DFT results

| Crystal | Space group | measured | Functional | Remark | Formation energy [eV/atom] |
|---|---|---|---|---|---|
| monoclinic CaBiSbF₈ | Cm, monoclinic | - | TM | doubtful: it includes the strain energy of another functional's geometry | -2.89 |
| C40 niobium disilicide | - | formation enthalpy -32.1 kcal/mol (298 K) | rVV10 | - | -0.41 |
| rhombohedral Sr₃Bi₂Se₄Te₂ | R-3m, rhombohedral | - | LDA | doubtful: it includes the strain energy of another functional's geometry | -1.25 |
| rhombohedral La₂Cu | R-3m, rhombohedral | - | HSE06 | doubtful: it includes the strain energy of another functional's geometry | 0.11 |
| cubic MgHfIrZn | F-43m, cubic | - | r2SCAN-L | - | -0.53 |
| trigonal InGaBi₂ | P3m1, trigonal | - | PET-OMAD-S (machine-learned potential) | - | 0.07 |
| cubic tantalum trialuminide (TaAl₃) | Pm-3m, cubic | TaAl3 (I4/mmm): formation enthalpy -95.3 kJ/mol (298 K, Knudsen effusion mass spectrometry) | RPA@r2SCAN | - | -0.17 |
| orthorhombic CaPb₂Te₃ | Immm, orthorhombic | - | LDA | - | -0.79 |
| ZrTi3Ta4Si4 | I4mm | - | r2SCAN-L | - | -0.51 |
| SrZrP2O8 | P-3m1 | - | r2SCAN | - | -3.04 |
| monoclinic Cs₂AuCuSe₂ | C2/m, monoclinic | - | PBEsol | - | -0.72 |
| tetragonal Ca₂PtIn | P4/mmm, tetragonal | - | HSE06 | doubtful: it relaxed to a cell whose proportions differ from the given one's by over 8% | -0.68 |
| orthorhombic TiTaW₄ | Cmmm, orthorhombic | - | WC | doubtful: it includes the strain energy of another functional's geometry | -0.09 |
| tetragonal CaIrGa₃ | I4mm, tetragonal | - | PBEsol | - | -0.49 |
| rhombohedral Ta₂ZnGa₃ | R-3m, rhombohedral | - | vdW-DF2 | - | 0.19 |
| orthorhombic Ti₃Mn | Immm, orthorhombic | - | r2SCAN | - | -0.08 |
| Pb2NiF6 | P-3 | - | LDA | doubtful: it includes the strain energy of another functional's geometry | -2.21 |
| cubic MoCo₂ | Fd-3m, cubic | - | r2SCAN+rVV10 | - | 0.06 |
| rhombohedral Y₂SH₄ | R-3m, rhombohedral | - | r2SCAN | - | -1.20 |
| rhombohedral CdAlF₆ | R-3, rhombohedral | - | RPA@r2SCAN | - | -2.56 |
| TiHfNi | Fmmm | - | HSE06 | doubtful: it includes the strain energy of another functional's geometry | -0.21 |
| orthorhombic Ti₃MoCN | Imm2, orthorhombic | - | MACE-MPA-0 (machine-learned potential) | - | -0.81 |
| CsFeF6 | R-3m | - | WC | - | -2.29 |
| rhombohedral Sr₂AuO₂Br | R-3m, rhombohedral | - | RPA@r2SCAN | - | -2.25 |